Computed values

- WReS3Se (space group P3m1): PBE+D3(BJ) incompressibility 51 GPa
- Mo (space group Im-3m): PBE incompressibility 267 GPa [measured: bulk modulus 263 GPa (bcc, polycrystal)]
- Co₃MoRu₃Ta (space group P4mm): MACE-MPA-0 (machine-learned potential) incompressibility 250 GPa
- AgAsClGa (space group I2₁2₁2₁): PBE incompressibility 23 GPa